DFT results

Within DFT (r2SCAN), tetragonal CoBe3 (#139) is found to have a shear modulus of 108 GPa and a Young's modulus of 266 GPa.